DFT results

Within r²SCAN+U, Mg₂Co₃O₈ (space group P6₃mc) (absolute temperature 600 K) is found to have a lattice contribution to the thermal conductivity along a within one grain of size 100 nm of 8.9 W m-1 K-1, an intragrain lattice thermal conductivity along b for a grain size of 100 nm of 8.9 W m-1 K-1 and a phonon thermal conductivity in the c direction inside one 100 nm grain of 3.6 W m-1 K-1.